First-principles data

Q: What does PBEsol give for Co4Ti3Fe (No. 229)?
A: The cell volume per atom is 12.1 Å³ per atom.

Q: What does BLYP give for CsK2InCl6 (No. 148)?
A: The Debye temperature (elastic) is 153.8 K.

Q: What does PET-OMAD-S (machine-learned potential) give for MgYPdAu (No. 216)?
A: The arithmetic mean of the Voigt and Reuss shear moduli is 20.63 GPa, the Young's modulus E in the Hill approximation is 57.57 GPa, the stiffness matrix element C11 is 121.0 GPa, the stiffness matrix element C12 is 77.29 GPa, the stiffness matrix element C44 is 19.83 GPa and the Hill-averaged Poisson ratio is 0.396.

Q: What does HISS give for In8N5P3 (No. 156)?
A: The calculated band-gap energy is 0.00 eV.